First-principles data

Formula, Space group, System, Method, Remark, Perpendicular strain ε⊥ along the (11-20) normal [%]
AuPd, R-3m, ε_biax = +3% in the (11-20) plane, DFT (r2SCAN), -, -2.753
corundum-type V2O3, R-3c, -0.5% biaxial strain in the (11-20) plane, DFT (r2SCAN), -, 0.824
AlAs2In5P4, P3m1, ε_biax = +3% in the (11-20) plane, hybrid DFT (HSE06), -, -1.771
AlAs6BGa4, P3m1, ε_biax = -2% in the (11-20) plane, hybrid DFT (HSE06), -, 1.120
BGa2In3Sb6, P3m1, ε_biax = +1% in the (11-20) plane, DFT (r2SCAN), -, -0.741
As3InTi4, P63/mmc, ε_biax = +3% in the (11-20) plane, DFT (r2SCAN), -, -2.503
ErO8Rb3V2, P-3m1, ε_biax = +1.2% in the (11-20) plane, DFT (PBEsol), not the ground state, -0.443
C40 Si2V, -, ε_biax = -0.5% in the (11-20) plane, DFT (r2SCAN), -, 0.166
hexagonal MoTe2, -, ε_biax = +1.5% in the (11-20) plane, r2SCAN+rVV10, -, -0.463
Ge3NiY2, P6/mmm, ε_biax = +1.5% in the (11-20) plane, DFT (r2SCAN), -, -0.767
Al2La3O9Ti, P-3m1, ε_biax = -1.5% in the (11-20) plane, DFT (r2SCAN), -, 1.455
OSr, P63/mmc, ε_biax = +2% in the (11-20) plane, hybrid DFT (HSE06), -, -1.112
NiAs-type PtSn, -, ε_biax = +2.25% in the (11-20) plane, DFT (r2SCAN), -, -2.707
Al10TaTi, R-3, ε_biax = -0.5% in the (11-20) plane, DFT (r2SCAN), -, 0.346
BiGaNi2O6, R3, ε_biax = -2.4% in the (11-20) plane, hybrid DFT (HSE06), -, 2.030
2H-BaNiO3, -, ε_biax = -1% in the (11-20) plane, hybrid DFT (HSE06), -, 0.614